{"compound": "BN", "system": "primary N recoil, hexagonal BN structure, bonded to 3 B, 192-atom cell at 0 K, at r2SCAN+rVV10's lattice, kicked about 3° off [11-20], 33° from pointing at a bonded neighbour, on a line that passes 0.1 Å from the N atom 2.5 Å ahead, one trajectory after a recoil of 32.6 eV", "method": "r²SCAN molecular dynamics", "primary knock-on atom (PKA) kinetic energy Ek at a simulation time of 2.66 fs [eV]": 23.75, "primary knock-on atom (PKA) kinetic energy Ek at a simulation time of 3.76 fs [eV]": 17.75, "primary knock-on atom (PKA) kinetic energy Ek at a simulation time of 5.64 fs [eV]": 12.89, "primary knock-on atom (PKA) kinetic energy Ek at a simulation time of 7.93 fs [eV]": 8.43, "primary knock-on atom (PKA) kinetic energy Ek at a simulation time of 11.66 fs [eV]": 3.10, "primary knock-on atom (PKA) kinetic energy Ek at a simulation time of 17.36 fs [eV]": 1.71}
{"compound": "AlAs", "space_group": "F-43m, #216", "system": "primary Al recoil, PKA coordinated by 4 As, 144-atom supercell, 0 K, recoil about 3° off [110] and 38° from the direction to a bonded neighbor, impact parameter 0.2 Å with the Al atom 4.0 Å ahead, single trajectory, PKA energy 11.9 eV", "method": "r²SCAN molecular dynamics", "primary knock-on atom (PKA) kinetic energy Ek at a simulation time of 3.67 fs [eV]": 11.33, "primary knock-on atom (PKA) kinetic energy Ek at a simulation time of 4.92 fs [eV]": 10.88, "primary knock-on atom (PKA) kinetic energy Ek at a simulation time of 7.51 fs [eV]": 9.60, "primary knock-on atom (PKA) kinetic energy Ek at a simulation time of 11.77 fs [eV]": 7.28, "primary knock-on atom (PKA) kinetic energy Ek at a simulation time of 16.6 fs [eV]": 6.42, "primary knock-on atom (PKA) kinetic energy Ek at a simulation time of 24.85 fs [eV]": 6.36}